Simulation summary

Compound; Space group; System; Functional; Result
Ni₅Al₃; No. 65; +1% equibiaxial strain in (100); DFT-r2SCAN; "maximum first-shell bond length around nickel 2.899 Å; perpendicular strain ε⊥ along the (100) normal -1.408 %"
Pt2Mo-type VNi2; Immm; +3% uniaxial strain along [001]; DFT-r2SCAN; "maximum first-shell bond length around nickel 2.589 Å; strain averaged over the two transverse directions -0.851 %"